Cr2Ni3Rh3 (Pmmm, No. 47) by DFT-r2SCAN → total magnetic moment per atom 0.3 μ_B/atom
Tl2ScNpSe4 (P2/m, No. 10) by r²SCAN+rVV10 → total magnetic moment per atom 0.0 μ_B/atom
Y2ScCu (P4mm, No. 99) by DFT-r2SCAN → total magnetic moment per atom 0.4 μ_B/atom
Y5Ir2O12 (C2/m, No. 12) by DFT-r2SCAN → total magnetic moment per atom 0.0 μ_B/atom
CaCoOsO6 (P312, No. 149) by r²SCAN+U → total magnetic moment per atom 0.0 μ_B/atom
FeNi8Pd3 (Pm, No. 6) by DFT-r2SCAN → total magnetic moment per atom 0.8 μ_B/atom
Ca2LaMg3 (P4/mmm, No. 123) by DFT-r2SCAN → total magnetic moment per atom 0.0 μ_B/atom
CsKEu2I6 (Amm2) by r²SCAN+rVV10 → total magnetic moment per atom 1.4 μ_B/atom
Y11Mn12C18 (I-43m, No. 217) by DFT-r2SCAN → total magnetic moment per atom 0.1 μ_B/atom
Cs2NaUBr6 (Fm-3m) by r²SCAN+U → total magnetic moment per atom 0.3 μ_B/atom
HfVRh4Zn2 (P4/mmm, No. 123) by DFT-r2SCAN → total magnetic moment per atom 0.1 μ_B/atom
SrCuP2O7 (P2_1/c, No. 14) by DFT-r2SCAN → total magnetic moment per atom 0.0 μ_B/atom